Crystal, Space group, System, Method, Result
zinc manganese gallium selenide ZnMnGa4Se8, C2, T = 300 K, r2SCAN+rVV10, heat-carrier mean free path (median) 96 nm; median group velocity of heat-carrying phonons 2.0 km/s; median heat-carrier lifetime 45 ps
Sr2OI2, Ibam, -, r2SCAN+rVV10, "root mean square displacement (RMSD) of Sr along the crystallographic a axis at 298 K 0.153 Å; Sr rms displacement from equilibrium along b, ⟨u_b²⟩^(1/2), at 298 K 0.129 Å; 298 K rms displacement ⟨u_c²⟩^(1/2) of strontium atoms 0.112 Å; root mean square displacement (RMSD) of O along the crystallographic a axis at 298 K 0.135 Å; O rms displacement from equilibrium along b, ⟨u_b²⟩^(1/2), at 298 K 0.131 Å; 298 K rms displacement ⟨u_c²⟩^(1/2) of oxygen atoms 0.102 Å"